Crystal & Case & Method & Shortest nonbonded O···As distance between adsorbate O and surface As [angstrom] \\
\hline
acetylacetone (enol) adsorbed on GaAs(100)-(2×2), ending in As-S pairs & coverage 0.78 per nm², intact & r2SCAN+rVV10 & 2.93 \\